Simulation summary

Task: estimate the M06-SX result for YSeS (space group P1, #1).
Answer: alloy formation enthalpy from the C2/m parent compounds YS2 and YSe2 22.80 meV per atom